Formula & Symmetry & System & Method & Remark & Result \\
\hline
HfZrO4 & Pc & Al on Hf's site next to Si on Hf's site, polar orthorhombic phase, Hf and Zr in alternate (001) planes, charge 0, spin 1/2, about C1 symmetry, nucleus: O with 1 Al at 1.83 Å and 1 Zr at 2.15 Å, with the most spin & HSE06 hybrid DFT & a lower, rearranged state exists & isotropic ¹⁷O HFCC -47.6 MHz; anisotropic ¹⁷O hyperfine coupling constant b (A∥ = a + 2b) -109 MHz; e²qQ/h for ¹⁷O -11.5 MHz; electric field gradient asymmetry parameter 0.54; spin-up minus spin-down electron count in the atom's Voronoi cell 0.696 electrons; l = 0 projected spin population in the atom's PAW sphere 0.011 electrons \\
amorphous indium gallium zinc oxide with an atomic ratio of In:Ga:Zn = 2:1:3 & - & In atom (bonded to 5 O; to 6 O without the defect; 2.36 Å from the defect) at interstitial H (charge -1; as a hydroxyl; nearest metals Zn at 2.2 Å, In at 2.4 Å, In at 2.6 Å, Zn at 2.7 Å and Zn at 2.8 Å) & HSE06 on r2SCAN geometries & such values missed their lab check, which had only other elements; a learned potential made the glass; it may ionize in a larger cell; metals trap two of the electrons, and in HSE06 such forms are almost never as stable as charge +1 & ¹¹⁵In quadrupolar coupling constant C_Q -139 MHz \\
the gas-phase ligand exchange RuF5 + GeH4 → RuHF4 + GeH3F & - & - & CCSD(T)//ωB97X-D3(BJ) & not checked against measurements & ΔH of reaction at 298 K -150.7 kJ/mol \\
step H$_{2}$* + F* → HF* + H* on Mo(321) with a preadsorbed F coverage of 10.8 nm⁻² & - & 1.11 nm² cell & rev-vdW-DF2 & this method missed its lab check on clean surfaces' barriers; it binds differently on the clean surface & transition-state energy relative to that on the clean surface, both referenced to the gas phase 1.15 eV \\
CH$_{3}$CH(CH$_{3}$)CH$_{3}$/NiAl(100) (Al-terminated) & - & - & rev-vdW-DF2 & - & ΔE$_{ZPE}$ upon adsorption -0.02 eV; Bader charge on the adsorbate (net) -0.10 e; adsorption-induced work function change at a coverage of one adsorbate per 1.0 nm² -0.34 eV; wavenumber of the stiffest harmonic adsorbate mode 2992 cm-1 \\
the aqueous reaction H2O + GeF(OH)(SiH3)2 → GeF(OH)2(SiH3) + SiH4 & - & undissociated molecules at 1 mol/L in pure water, no explicit solvent & r2SCAN-D4/SMD//B3LYP-D4 & checked against only a few measurements & ΔG of reaction (25 °C) -40.2 kJ/mol \\
the reaction Zr(CH3)2Cp2* → Zr(CH3)2(Cp)* + (Cp)* on Si-terminated ZrSi2(021) (axes c < a < b) & - & - & harmonic transition-state theory on optB88-vdW//rev-vdW-DF2 & the same calculation in rev-vdW-DF2 missed its lab check on barriers; the path may rise further; only an estimate, as no saddle converged & lg(k$_{fwd}$/s⁻¹) at 200 °C -10.1; lg(k$_{fwd}$/s⁻¹) at 300 °C -6.1; lg(k$_{fwd}$/s⁻¹) at 400 °C -3.4; log10 k$_{b}$ (s⁻¹ per site, unit coverages) at 300 °C -9.2; log10 γ at 300 °C, γ = reaction probability per gas-surface collision -14.1 \\
gaseous WH3Br2 & - & - & ωB97X-D3(BJ) & - & dipole moment 0.26 D \\
quartz (silica) & P3$_{2}$21 & defect pair of a carbon dopant on an oxygen site and a copper interstitial defect (C$_\text{O}$–Cu$_\text{i}$), net spin 0 μB at charge +3 and 1 μB at charge +2, in a metastable form at charge +2 & r2SCAN meta-GGA & the same atoms are lower as another defect; the pair isn't bound at some charges; an unsure charge correction; this method missed its lab check & (2+/3+) charge transition level above the VBM 0.43 eV; (2+/3+) charge transition level below the CBM 6.18 eV \\
interstitial In near the a-HfO$_{2}$/a-InGaZn$_{4}$O$_{7}$ interface & - & 6.8 Å into the amorphous InGaZn4O7 from interface 1, bonded to 5 O at charge +3 & HSE06 hybrid DFT & one site in one model; the defect moves or rebonds away from this site & spin-only total magnetic moment of the supercell, charge state +3 0.00 μ_B; nearest-neighbor distance of the In atom, to O, charge state +3 2.077 Å; intrinsic atomic orbital charge, In atom, q = +3 1.19 e \\
amorphous phase of TiSi$_{2}$O$_{6}$ & - & reaction Si-O + NH3 → Si-NH2 + H-O of one molecule with one Si-O bond, at one 1.64 Å bond picked for a low transition state, with the attacked Si bonded to 4 O, and the leaving O to 1 Si and 1 Ti at an angle of 140° to the bond & PBE0-D3(BJ) on r2SCAN+rVV10 geometries & not checked against measurements; a learned potential made the glass; other bonds change too; the search is unsure in glasses with a metal & relative energy ΔE of the reactant complex (free gas + empty glass = 0) -1.17 eV \\
Pd substituting for one Rh atom 4.5 Å beneath the stepped Rh(211) surface & - & - & rev-vdW-DF2 & - & vertical position of Pd above the clean surface's outermost atoms -4.54 Å; off-center displacement of Pd 0.01 Å; Pd–Rh NN distance 2.69 Å; Bader net atomic charge Q(Pd) -0.09 e; maximal displacement magnitude among host atoms 0.03 Å \\
amorphous HfO2 on amorphous InGaZnO4 & - & O atom (bonded to 3 Hf at 2.09 to 2.22 Å and 1 Zn at 2.17 Å; 1.5 Å into the amorphous HfO2 from the interface) in a stack & HSE06 ΔSCF & atoms' shifts narrowly missed their lab check; one small model of the interface & O 1s BE shift (reference: mean peak position inside the amorphous HfO$_{2}$ film) 0.44 eV \\
gaseous ZrCpH & - & name: (cyclopentadienyl)hydridozirconium & G0W0@ωB97X-D3(BJ)//ωB97X-D3(BJ) & not checked against measurements & electron binding energy of occupied level 7, numbered downward from the highest with degenerate levels taken together 13.5 eV; electron binding energy of occupied level 8, numbered downward from the highest with degenerate levels taken together 13.8 eV; electron binding energy of occupied level 9, numbered downward from the highest with degenerate levels taken together 14.0 eV; electron binding energy of occupied level 10, numbered downward from the highest with degenerate levels taken together 14.2 eV; electron binding energy of occupied level 11, numbered downward from the highest with degenerate levels taken together 17.9 eV; electron binding energy of occupied level 12, numbered downward from the highest with degenerate levels taken together 18.4 eV \\
amorphous indium gallium zinc oxide with an atomic ratio of In:Ga:Zn = 2:3:1 & - & Ga atom (with a share of the trapped electrons; neighbours O at 1.91, 1.93 and 1.98 Å; nearest metal Zn at 2.46 Å; 1.99 Å from the defect) at an O vacancy holding one H (charge -1; as H on metal; the missing O was bonded to 1 In, 2 Ga and 1 Zn; nearest metals Zn at 1.6 Å, Ga at 2.0 Å, Ga at 2.1 Å, In at 2.5 Å and Ga at 2.9 Å) & HSE06 ΔSCF on r2SCAN geometries & not checked against measurements; a learned potential made the glass; it may ionize in a larger cell; metals trap two of the electrons, and in HSE06 such forms are almost never as stable as charge +1; without the cell's charged background, about 0.2 eV higher per unit of positive charge & Ga 2p core-level shift (CLS) from the mean Ga binding energy in the pristine film -0.89 eV \\
the reaction Al(CH3CH(CH2)CH3)(Cp)* → Al(Cp)* + CH3CH(CH2)CH3* on Al/Cu-terminated η2-CuAl(001) (axes b < c < a) & - & - & r2SCAN+rVV10//rev-vdW-DF2 & this method puts whole depositions too far uphill & reaction energy at infinite separation of the adsorbed species 0.06 eV \\
In$_{2}$O$_{3}$ (amorphous) & - & In atom (bonded to 5 O at 2.00 to 2.26 Å), defect-free, quenched sample 6 & LAK on r2SCAN geometries & such values missed their lab check, which had only other elements; a learned potential made the glass & ¹¹⁵In quadrupolar coupling constant C_Q 226 MHz \\
2H-aluminum nitride & - & defect pair of a magnesium dopant on an aluminum site and a titanium dopant on an aluminum site (MgAl–TiAl), charge +1, spin 1/2, about Cs symmetry, nucleus: N with 4 Al at 1.89 to 1.90 Å, 2.91 Å from the atom with the most spin & HSE06 hybrid DFT & - & ¹⁴N Fermi contact hyperfine constant 2.64 MHz; axial part b of the ¹⁴N hyperfine interaction (A∥ = a$_{iso}$ + 2b) 3.40 MHz; e²Qq/h (¹⁴N) 0.42 MHz; electric field gradient asymmetry parameter 0.08; spin-up minus spin-down electron count in the atom's Voronoi cell 0.060 electrons; l = 0 projected spin population in the atom's PAW sphere 0.002 electrons \\
Ti2AlC & P63/mmc & Rh on Al's site & optB86b-vdW on r2SCAN geometries & not checked against measurements & dissolution energy of Rh with elemental bulk Rh and Al as reference states 0.65 eV \\
nickel monosilicide & Pnma & C bound to the Ni vacancy & PBEsol on rescaled r2SCAN geometries & not checked against measurements & log10 of the vacancy-to-host-atom ratio at which half of the carbon is trapped at 100 °C -23.1; log10 of the vacancy-to-host-atom ratio at which half of the carbon is trapped at 400 °C -12.8; log10 of the vacancy-to-host-atom ratio at which half of the carbon is trapped at 800 °C -8.0 \\
Ti substituting for Co at the Σ3 (112)[1-10] symmetric tilt grain boundary in fluorite CoSi2 & - & 2.89 solute atoms per nm² & PBEsol + Landauer transport & the same calculation in r2SCAN missed its lab check on pure metals' clean boundaries; may not be converged & change in specific resistance relative to the clean grain boundary 0.28 fΩ m²; AR 1.88 fΩ m²; R̄ 60.6 %; ballistic Landauer conductance per unit area 0.3219 ×10¹⁵ S/m² \\
Ru(0001) (clean surface) & - & C atom (bonded to O and Co) of intact adsorbed Co(CO)3(NO), coverage 0.99 per nm² & r2SCAN ΔSCF on r2SCAN+rVV10 geometries & its lab check passed, but had no case like this; partly dissociated, with a bond stretched by over 18% & C 1s core-level binding energy relative to E$_{F}$ (calibrated against one experimental peak) 285.87 eV \\
third transition state of the Ge-Si bond rupture mechanism in the wet etching of SiGe by aqueous NH$_{2}$O⁻ (cluster model Ge(SiH$_{3}$)$_{2}$(OH)-SiH$_{3}$) & - & 3 further explicit waters, etchant at 1 mol/L, associative path; at this point: H transfer & B3LYP-D4/C-PCM & - & Ge–Si_LG distance (LG: leaving group) 4.122 Å; imaginary-mode frequency ν$_{i}$ (magnitude) 1122 cm-1 \\
one Cl atom on unsupported pristine monolayer MoS$_{2}$ in the 1H phase & - & - & HSE06-D3(BJ) on r2SCAN+rVV10 geometries & barely checked against measurements & adsorption energy at the most favorable site (isolated-atom reference, positive if exothermic) 0.80 eV; E$_{ads}$(½ Cl$_{2}$) at the deepest site 0.52 eV \\